{"formula": "CaIrBO5", "sg": "P-1", "xc": "r²SCAN", "N(E_F) with SOC [per eV per atom]": 0.18}
{"formula": "Ta2FeAl3", "sg": "P63/mmc", "xc": "r²SCAN+SOC", "MAE/V [MJ/m³]": -2.14, "magnetocrystalline anisotropy energy [meV per magnetic atom]": -1.2}